With GLLB-SC, we obtain for ilmenite magnesium titanium trioxide (remark: doubtful) a harmonic mean of the directional hole effective masses of 3.135 m_0.